Computed values

formula	symmetry	functional	remark	result
FeCoPd	#44	WC	-	D(E) averaged from about 0.2 eV below to about 0.2 eV above E_F 1.078 states/eV per atom; average v_F 2.533 10⁵ m/s; spin polarisation near the Fermi level -73.25 %; largest single-site spin moment (m_max) 2.771 μ_B
Li2ErIn	#225	PBE	doubtful	D(E) averaged from about 0.2 eV below to about 0.2 eV above E_F 1.634 states/eV per atom; average v_F 1.133 10⁵ m/s